1. NiGe (nickel germanide) (Pnma), (001) face, MnP-type structure, axes b < a < c, 17.4 Å slab, relaxed in the 1×1 cell, cut between atomic planes 1.00 Å apart, with Ge outermost on both sides: r²SCAN work function 4.6 eV
2. TaIr3(111) surface (Pm-3m), L12 structure, 15.7 Å slab, relaxed in the 1×1 cell, cut between atomic planes 2.25 Å apart, with Ir and Ta outermost on both sides: r²SCAN work function 5.3 eV
3. TiN (titanium nitride) (Fm-3m), (7 11 9)-oriented surface, unreconstructed, vicinal to Ti-ended (111), lowest-energy edge termination in PBEsol at midway chemical potentials, whose least coordinated atom is Ti with 3 neighbours, with 1 more N atom per period than the crystal and its terraces would have: LDA on rescaled PBEsol geometries (remark: not checked against measurements) work function 4.4 eV
4. Pt (Fm-3m), (243) surface, unreconstructed, vicinal to (111): LDA on rescaled PBEsol geometries (remark: not checked against measurements) work function 5.9 eV; vs lab value: Pt (Fm-3m): work function 5.32 eV (Richardson plot, thermionic emission)
5. Ge (germanium) (Fd-3m), (100) face, 19.9 Å slab, cut between atomic planes 1.42 Å apart, reconstructed in a cell of 8.03 × 8.03 Å: r²SCAN work function 4.7 eV; vs lab value: Ge (cubic, Fd-3m): work function 4.8 eV (300 K)
6. Co (cobalt) (Fm-3m), (301) face, unreconstructed, vicinal to (100): RPBE on rescaled PBEsol geometries (remark: not checked against measurements) work function 4.1 eV; vs lab value: Co (fcc, Fm-3m): work function 5 eV
7. CoAl (cobalt aluminide) (Pm-3m), (110) face, 16.0 Å slab, relaxed in the 1×1 cell, cut between atomic planes 1.99 Å apart, with Co and Al outermost on both sides: r²SCAN work function 4.9 eV